Within r2SCAN, Ag12SnSb3 (silver tin antimonide) (Fmm2) is found to have a formation energy from the elements of 0.03 eV per atom. Cd substituting for Ga (next to 2 Ga and 1 Zn) in Y3Zn2Ga4 (C2/m) (1 in 12) was studied in r2SCAN, where its a equals 10.65 Å, its cell length b equals 4.349 Å, its lattice constant c equals 8.397 Å, its mean distance between the dopant and its 3 nearest neighbours equals 2.608 Å and its change in average atomic volume equals 1.101 %. Within r2SCAN, a (100) slab of Nb2Pd intermetallic (Fmmm) (5.4 Å thick) is found to have a specific surface energy of 2.37 J/m2. A (010) slab of AgZnGaSe3 (silver zinc gallium selenide) (Cm) (6.0 Å thick) was studied in SevenNet-0 (machine-learned potential), where its specific surface energy equals 0.24 J/m2. Within PBEsol, a (010) film of Ti2Al (about 9 Å thick, with Cd for the outermost Al) is found to have an average nearest-neighbour interatomic distance of 2.740 Å, a thickness between the outermost atoms of 7.380 Å and a distance from a substituent to the closest unsubstituted atom of the slab of 2.855 Å. Within BEEF-vdW, a (001) slab of ZrNiSi2 (zirconium nickel silicide) (Cmcm) (5.7 Å thick) is found to have a workfunction of 4.66 eV. Within LDA, AlSiP (Cm) is found to have a calculated band-gap energy of 1.08 eV. A (10-10) slab of Ru5Co intermetallic (R32) (5.3 Å thick) was studied in r2SCAN (remark: doubtful), where its specific surface energy equals 3.21 J/m2.